Simulation summary

When HfCu2Ga3 in Cmmm is calculated with r2SCAN, the worst-axis ρ0λ is 22.7 ×10⁻¹⁶ Ω m². We ran r2SCAN+rVV10 on AgTe2Se3 in Immm and found that its worst-axis ρ0λ is 19.4 ×10⁻¹⁶ Ω m². We ran r2SCAN on La2AuGa4Al3 in P-4m2 and found that its worst-axis ρ0λ is 68.2 ×10⁻¹⁶ Ω m². We ran r2SCAN on Ni2PtSn in P4/mmm and found that its worst-axis ρ0λ is 26.7 ×10⁻¹⁶ Ω m². We ran r2SCAN on SrLa8Ir5 in C2/m and found that its worst-axis ρ0λ is 41.7 ×10⁻¹⁶ Ω m². We ran r2SCAN on Sc2MnPt3Si4 in P-4m2 and found that its worst-axis ρ0λ is 36.7 ×10⁻¹⁶ Ω m². We ran r2SCAN on Sc3PdGa3 in C2/m and found that its worst-axis ρ0λ is 46.6 ×10⁻¹⁶ Ω m². When Sc4Mo2Ga3C3 in C2/c is calculated with r2SCAN, the worst-axis ρ0λ is 58.6 ×10⁻¹⁶ Ω m². We ran r2SCAN on Mg4Ag3Zn2 in C2/m and found that its worst-axis ρ0λ is 11.6 ×10⁻¹⁶ Ω m². When MgTiAu2 in Pmmm is calculated with r2SCAN, the worst-axis ρ0λ is 16.9 ×10⁻¹⁶ Ω m² and the degree of transport spin polarisation is -24 %. We ran r2SCAN+rVV10 on Tl2AlCr2Te6 in C2/m and found that its worst-axis ρ0λ is 59.0 ×10⁻¹⁶ Ω m² and its degree of transport spin polarisation is 21 %. We ran r2SCAN on Ni3Cu4Au2 in C2/m and found that its worst-axis ρ0λ is 13.8 ×10⁻¹⁶ Ω m² and its degree of transport spin polarisation is 43 %. We ran r2SCAN on TmPt2Si2 in I4/mmm and found that its worst-axis ρ0λ is 12.5 ×10⁻¹⁶ Ω m². When FeNi14Pd in Amm2 is calculated with r2SCAN, the worst-axis ρ0λ is 8.95 ×10⁻¹⁶ Ω m² and the degree of transport spin polarisation is 71 %. We ran r2SCAN on La8Ir3PdAu4 in R-3m and found that its worst-axis ρ0λ is 24.5 ×10⁻¹⁶ Ω m². We ran r2SCAN on La2Pd5Ag in I4/mmm and found that its worst-axis ρ0λ is 28.7 ×10⁻¹⁶ Ω m². We ran r2SCAN on ordered SrIn0.5Ga0.5 in P4/mmm and found that its worst-axis ρ0λ is 93.2 ×10⁻¹⁶ Ω m². When ScTi4Rh5 in P4/mmm is calculated with r2SCAN, the worst-axis ρ0λ is 12.6 ×10⁻¹⁶ Ω m². When Hf6ZrTi2 in P6/mmm is calculated with r2SCAN, the worst-axis ρ0λ is 25.6 ×10⁻¹⁶ Ω m². We ran r2SCAN on Ba5PdAu2O in Cmc21 and found that its worst-axis ρ0λ is 70.0 ×10⁻¹⁶ Ω m². We ran r2SCAN on BaSr2Ag9 in R-3m and found that its worst-axis ρ0λ is 24.3 ×10⁻¹⁶ Ω m². When Mg2Ir3Sn in Cmmm is calculated with r2SCAN, the worst-axis ρ0λ is 17.6 ×10⁻¹⁶ Ω m². We ran r2SCAN on Mo2BC (molybdenum borocarbide) in Cmcm and found that its worst-axis ρ0λ is 23.7 ×10⁻¹⁶ Ω m². We ran r2SCAN on Ti4CuZn3 in P4/mmm and found that its worst-axis ρ0λ is 21.4 ×10⁻¹⁶ Ω m².